DFT results

Hf$_{7}$AlN$_{2}$ [Fm$\bar{3}$m], on the lattice of Ti7AlN2; r2SCAN; computed E$_{gap}$ 0.00 eV
CdZn$_{2}$BiSb [P$\bar{3}$m1], -0.5% biaxial strain in the (0001) plane; N12; mean atomic volume 24.5 Å³ per atom
CsSbN2 [Fd-3m]; PET-OMat-S (machine-learned potential) (remark: without LO-TO splitting); ω$_{max}$(Γ) 970 cm⁻¹
Ba8LaYS10 [P4]; MACE-MPA-0 (machine-learned potential); lowest optical-branch frequency at the BZ center (negative for an imaginary mode) 57.51 cm⁻¹
SiGe [P-4m2], +1% biaxial strain in the (100) plane; r²SCAN-L; mean atomic volume 21.7 Å³ per atom
Sr$_{2}$YRuO$_{6}$ [P4/mmm]; SevenNet-0 (machine-learned potential); mean atomic volume 14.7 Å³ per atom
Hf$_{2}$WCr$_{2}$Mo [C2/m]; MACE-MPA-0 (machine-learned potential); bulk modulus B 203 GPa
MnFe5GeGa [Amm2]; HSE06; computed E$_{gap}$ 0.00 eV
CaYAg$_{2}$Ga$_{4}$ [Amm2]; r2SCAN; average DOS within approximately ±0.2 eV of the Fermi level 0.297 states/eV per atom
BaAu$_{2}$ [P6/mmm]; r2SCAN; elastic stiffness coefficient c$_{33}$ 52.46 GPa; elastic stiffness coefficient c$_{44}$ 20.85 GPa; Poisson's ratio (Voigt–Reuss–Hill average) 0.341; longitudinal sound velocity v$_{l}$ (polycrystalline) 2.693 km/s; polycrystalline transverse sound velocity 1.324 km/s; θ$_{D}$ from elastic constants 145.2 K
Fe$_{2}$S$_{3}$ [P2$_{1}$/m]; PET-OMat-S (machine-learned potential) (remark: without LO-TO splitting); ω$_{max}$(Γ) 365 cm⁻¹
ZnSnO$_{2}$ [Imma]; r²SCAN+rVV10; hole effective mass (harmonic mean over directions) 0.902 mₑ
Nb$_{6}$Cr$_{5}$Ni [Immm]; r2SCAN; crystal density 8.285 g cm⁻³; average nearest-neighbor distance 2.655 Å; a 4.369 Å; lattice parameter b 6.164 Å; lattice parameter c 13.04 Å; Cr-site bond distance averaged over the first neighbor shell 2.761 Å
Ti$_{12}$CO$_{3}$N$_{2}$ [Cmm2], at 2.5 GPa; HSE03; computed E$_{gap}$ 0.00 eV
AlB2-type CrB$_{2}$ [P6/mmm], -1.5% biaxial strain in the (0001) plane; r2SCAN (remark: doubtful; without LO-TO splitting); ω$_{max}$(Γ) 945 cm⁻¹
IrPtAg$_{2}$Al$_{4}$ [P4mm]; r2SCAN; average DOS within approximately ±0.2 eV of the Fermi level 0.266 states/eV per atom